DFT results

Formula & Symmetry & System & Theory & Remark & Electron effective mass [mₑ] \\
\hline
M'-yttrium tantalate & P2/c, No. 13 & - & DFT-PBE & - & 1.81 \\
monoclinic Y₂GeSiO₇ & Cm, No. 8 & - & rSCAN & - & 0.49 \\
monoclinic SnSiO₄ & P2₁, No. 4 & (010) in-plane biaxial strain of +1%, no out-of-plane cell relaxation & DFT-PBEsol & - & 0.54 \\
monoclinic ZrPtS₄ & P2/m, No. 10 & - & DFT (LDA) & - & 0.45 \\
triclinic Se₅S & P1, No. 1 & -1% uniaxial strain parallel to [001] & rev-vdW-DF2 & - & 0.15 \\
orthorhombic BaPbSn₂O₆ & Imm2, No. 44 & - & TASK & - & 0.39 \\
InAl5Sb2As4 & Pmm2 & - & SCAN & - & 0.16 \\
K5CuSe3 & P-62m & - & DFT-r2SCAN & - & 0.29 \\
YSc2GaN4 & I-4m2 & - & DFT-PBEsol & - & 0.25 \\
orthorhombic Cs₂Pb₂H₃Br₃ & Pmm2, No. 25 & - & DFT-PBEsol & doubtful & 0.96 \\
wurtzite aluminum nitride & - & - & DFT-r2SCAN & - & 0.30 \\
tetragonal Ag₂YInSe₄ & I4̄, No. 82 & - & revPBE & - & 0.22 \\
triclinic CaCd₂ZnO₄ & P1, No. 1 & - & DFT-PBEsol & - & 0.16 \\
rhombohedral BaCdF₄ & R3̄m, No. 166 & - & GLLB-SC & - & 0.68 \\
trigonal InGaSe₂ & P3m1, No. 156 & +1.5% biaxial strain parallel to (0001) & GLLB-SC & - & 0.12 \\
monoclinic SnGeSi₁₀ & Cm, No. 8 & - & GFN1-xTB (tight binding) & doubtful: the gap is so narrow that the bands may be inverted & 0.42 \\